Simulation summary

dissociative electron attachment to gas-phase PbOF2 yielding PbF2⁻ + O
functional: B2GP-PLYP-D3(BJ)//ωB97X-D3(BJ)
remark: not checked against measurements
thermochemical threshold energy at 0 K: -0.85 eV

solid Sn(C8H14NS2)2(Me)2 (C8H14NS2 has SMILES CN(C(=S)[S-])C1CCCCC1), molecular crystal, orthorhombic, sp. gr. Pnma, 4 f.u. per unit cell
functional: r2SCAN+rVV10//rev-vdW-DF2
remark: the same calculation in rev-vdW-DF2 missed its lab check on differences between like compounds
static sublimation energy (no vibrations): 191.7 kJ/mol
sublimation enthalpy at 298 K (estimated as the static energy minus 2RT): 186.7 kJ/mol